Computed values

formula	space group	theory	result
LaScRuO6	P312	r2SCAN meta-GGA	Sc quadrupolar coupling constant CQ (absolute value) 6.77 MHz; highest-frequency Sc NQR line 1.45 MHz; electric field gradient Vzz at Ru 1.97 ×10²¹ V/m²; η of the EFG at Ru 0.00; Ru quadrupolar coupling constant CQ (absolute value) 21.9 MHz; highest-frequency Ru NQR line 6.57 MHz
TaRh₂Au	Pmmn	r2SCAN meta-GGA	lightness in the CIE L*a*b* color space 80; CIE 1976 a* coordinate 0.00; color parameter b* 3; C* (CIELAB color) 3
Gd₂HfO₅	Pnma	r2SCAN meta-GGA	B0 129 GPa
Sr2InNbO6	C2/m	r2SCAN meta-GGA	O 2p orbital occupancy per atom 5.1; O 2p-band center vs. VBM (occupied states) -1.66 eV